We ran PBEsol on HSE06 geometries on Nb_Hf–S_O in monoclinic HfO2 (charge 0, spin 1/2, on the O site with 3 Hf at a mean 2.08 Å, about C1 symmetry, nucleus: Hf with 7 O at 2.04 to 2.25 Å, 3.35 Å from the atom with the most spin) and found that its N↑ − N↓ in the atom's Voronoi cell is 0.011 electrons. When W_Hf–V_Zr in HfZrO4 (Pc) (polar orthorhombic phase, Hf and Zr in alternate (001) planes, charge -1, spin 1/2, about C1 symmetry, nucleus: Zr with 7 O at 2.04 to 2.31 Å, 3.22 Å from the atom with the most spin) is calculated with HSE06 (remark: this charge is never the stable one), the N↑ − N↓ in the atom's Voronoi cell is -0.003 electrons and the d contribution to the site's PAW-sphere spin magnetisation is -0.002 electrons. When C_Si–C_i in 4H-SiC (P63mc) (4H polytype, charge -1, spin 1/2, on the quasi-cubic site of Si, about Cs symmetry, nucleus: Si with 4 C at 1.83 to 1.89 Å, 2.67 Å from the atom with the most spin, mean of 2 alike) is calculated with PBEsol on HSE06 geometries, the N↑ − N↓ in the atom's Voronoi cell is 0.033 electrons. We ran r2SCAN on HSE06 geometries on O_P–S_P in 3C-GaP (charge +1, spin 1/2, about Cs symmetry, nucleus: P with 4 Ga at 2.34 to 2.37 Å, 6.03 Å from the atom with the most spin) (remark: this charge is never the stable one) and found that its N↑ − N↓ in the atom's Voronoi cell is 0.012 electrons.